DFT results

MACE-MPA-0 (machine-learned potential) run on ordered Ga₀.₅Al₁.₅O₃ (space group R3, #146), neutral Oᵢ, vs. pure elements, 40 atoms/cell finished: defect formation enthalpy ΔH_f = 3.49 eV
MACE-MPA-0 (machine-learned potential) run on N2 O1 Ti2 (space group Cmc2₁, #36) finished: lowest q = 0 optical phonon frequency ν_opt (minus sign if imaginary) = 79.52 cm⁻¹
HSE06+D3(BJ) run on (0001) hexagonal gadolinium oxide surface, film 5.8 angstroms in thickness finished: computed band gap E_g = 4.84 eV; vs experiment: bulk Gd2O3 (Ia-3): band gap = 5.3 eV (approximate)
PBEsol run on (110) ordered Cs₀.₅Na₀.₅Au surface (space group P4/mmm, #123), film 11.1 angstroms in thickness finished: WF = 2.99 eV
PBEsol run on (110) In1 Ti1 surface (space group P4/mmm, #123), film 10.5 angstroms in thickness finished: N(E) within ~0.2 eV of E_F = 0.989 states/eV per atom
PBEsol run on Ni1 Pd1 Si1 (space group Amm2, #38) finished: formation enthalpy = -0.63 eV/atom
PBEsol run on Hf4ZrC4N (space group Imm2) finished: N(E) within ~0.4 eV of E_F = 0.155 states/eV per atom, ΔH_mix relative to Hf₄ZrN₅ (Immm) and Hf₄ZrC₅ (Immm) = -41.82 meV atom⁻¹
PBEsol run on Ir1 Pd2 Pt1 Si4 (space group Pm, #6) finished: formation enthalpy = -0.71 eV/atom
LDA run on In2 S1 Se2 (space group Cm, #8) (remark: doubtful: it includes the strain energy of another functional's geometry) finished: formation enthalpy = -0.52 eV/atom
LDA run on (112̄0) Pb1 Se1 Sn1 Te1 surface (space group R3m, #160), film 8.9 angstroms in thickness (remark: doubtful: it includes the strain energy of another functional's geometry) finished: surface energy γ = 0.45 J/m2
PET-OMat-S+D3(BJ) (machine-learned potential) run on Ga5AlAs6 (space group P3m1), In substituting for Ga (site 2 of 5), 1 in 15 finished: substitution energy = 0.37 eV
vdW-DF2 run on (100) hafnium germanate surface (space group Cmmm, #65), film 6.5 angstroms in thickness finished: E_vac − E_CBM = 6.61 eV
PBE+D3(BJ) run on ZrAsBr (space group P3m1), sheet, 3 layers finished: average nearest-neighbor distance = 2.686 Å, distance between the outermost atomic planes = 15.75 Å, average layer-to-layer distance = 6.233 Å
AM05 run on La1 Na1 O6 Zr2 (space group Imm2, #44), N_O (site 2 of 3), 1 of 18 replaced finished: net spin magnetic moment per cell = 1 Bohr magnetons, largest local magnetic moment (spin contribution) = 0.789 Bohr magnetons
PBEsol run on Ge2 Pd3 Pt1 Si2 (space group Pm, #6) finished: lattice parameter a = 5.620 Å, b-axis length = 3.561 Å, c-axis lattice parameter = 6.110 Å, calculated density = 9.721 g cm⁻³, average nearest-neighbor distance = 2.450 Å, conventional unit-cell parameter β = 90.23 deg
PBEsol run on (112̄0) ordered In₀.₄Ga₀.₆As surface (space group R3m, #160), film 8.3 angstroms in thickness finished: average nearest-neighbor distance = 2.475 Å, distance between the top and bottom atomic planes of the slab = 7.088 Å, shortest interatomic distance = 2.426 Å